[PBE+D3(BJ)] CuSb2GaTe5 (space group #156), +2.4% biaxial strain in the (0001) plane: cell volume per atom = 27.3 Å^3/atom
[HSE06@PBE] GeSi3O8 (space group #71), +3% biaxial strain in the (010) plane, other dimensions held: theoretical minimum direct band gap = 4.847 eV